Calculated properties

r2SCAN meta-GGA run on Ru₃WN₄ (space group No. 25) finished: formation energy = 0.28 eV per atom
DFT (PBEsol) run on LiLuSi2O6 (space group R-3) finished: formation energy = -2.86 eV per atom
RPA@r²SCAN run on AgSbF₄ (space group No. 123) finished: formation energy = -1.82 eV per atom
DFT (PBEsol) run on La2Ni3Sn (space group P-6m2) finished: formation energy = -0.38 eV per atom
r2SCAN meta-GGA run on BiCuS₂ (space group No. 166) finished: formation energy = -0.28 eV per atom; vs expt.: BiCuS2 (Pnma): formation enthalpy -138.2 kJ/mol (298 K, EMF)
SevenNet-0 (machine-learned potential) run on ScGa₂AsS₃ (space group No. 8) finished: formation energy = -0.84 eV per atom
PET-OMat-S (machine-learned potential) run on Ga4PNSb2 (space group Amm2) finished: formation energy = -0.02 eV per atom
r2SCAN meta-GGA run on Pb2ZnSe2Te (space group P-3m1) finished: formation energy = -0.49 eV per atom
DFT (PBEsol) run on HgCs₂Rb₂P₂ (space group No. 166) finished: formation energy = -0.35 eV per atom
TM run on Cu₂ZnGeSe₄ (copper zinc germanium selenide) (space group No. 82) (remark: doubtful: it includes the strain energy of another functional's geometry) finished: formation energy = -0.27 eV per atom
MS-PBEl run on CrMgCl₆ (space group No. 148) (remark: doubtful: it includes the strain energy of another functional's geometry) finished: formation energy = -1.10 eV per atom
MS-B86bl run on Zr3InN (space group Pm-3m) finished: formation energy = -0.86 eV per atom
DFT (PBEsol) run on Ag₂NaCl₃ (space group No. 139) finished: formation energy = -0.90 eV per atom
HSE06 hybrid DFT run on CdPb₆Se₇ (space group No. 139) finished: formation energy = -0.60 eV per atom
DFT (PBEsol) run on ZnHg₃SeTe₃ (space group No. 160) finished: formation energy = -0.21 eV per atom
SCAN+rVV10 run on VRb₂Cl₃F (space group No. 71) (remark: not the ground state; doubtful: it includes the strain energy of another functional's geometry) finished: formation energy = -2.34 eV per atom